DFT results

ErPdSn (Pnma) | DFT-r2SCAN | reflectance at a wavelength of 450 nm 38 % | reflectance at a wavelength of 550 nm 45 % | reflectance at a wavelength of 633 nm 51 % | reflectance at a wavelength of 650 nm 51 %
Ca2Au7Ge2 (C2/m) | DFT-r2SCAN | reflectance at a wavelength of 450 nm 58 % | reflectance at a wavelength of 550 nm 64 % | reflectance at a wavelength of 633 nm 66 % | reflectance at a wavelength of 650 nm 67 %
ScMgRh4In2 (P4/mmm, no. 123) | DFT-r2SCAN | reflectance at a wavelength of 450 nm 49 % | reflectance at a wavelength of 550 nm 49 % | reflectance at a wavelength of 633 nm 56 % | reflectance at a wavelength of 650 nm 56 %
ordered W0.875Mo0.125 (Im-3m, no. 229) | DFT-r2SCAN | reflectance at a wavelength of 450 nm 52 % | reflectance at a wavelength of 550 nm 56 % | reflectance at a wavelength of 633 nm 55 % | reflectance at a wavelength of 650 nm 55 %
Mg3Pd2 (R-3, no. 148) | DFT-r2SCAN | reflectance at a wavelength of 450 nm 61 % | reflectance at a wavelength of 550 nm 72 % | reflectance at a wavelength of 633 nm 75 % | reflectance at a wavelength of 650 nm 76 %
Au5Sn6 (C2/m, no. 12) | DFT-r2SCAN | reflectance at a wavelength of 450 nm 74 % | reflectance at a wavelength of 550 nm 76 % | reflectance at a wavelength of 633 nm 76 % | reflectance at a wavelength of 650 nm 76 %
Sr3Ag4Sn4 (Immm) | DFT-r2SCAN | reflectance at a wavelength of 450 nm 44 % | reflectance at a wavelength of 550 nm 48 % | reflectance at a wavelength of 633 nm 58 % | reflectance at a wavelength of 650 nm 57 %
Ca2Ag4Al5 (Immm, no. 71) | DFT-r2SCAN | reflectance at a wavelength of 450 nm 56 % | reflectance at a wavelength of 550 nm 54 % | reflectance at a wavelength of 633 nm 58 % | reflectance at a wavelength of 650 nm 59 %